First-principles data

At the r2SCAN meta-GGA level, O interstitial in amorphous In-Ga-Zn-O (In:Ga:Zn = 3:1:2) (at a site where it rests at charge 0 as a peroxide ion, with O bonded to Zn at 2.02 Å, and O bonded to Zn at 1.93 Å, Ga at 1.98 Å, In at 2.39 Å) (remark: a learned potential made the glass; not checked against measurements, and a related check on crystals missed; one site in one model) shows a (0/2−) defect level above the top of the valence band of 0.44 eV.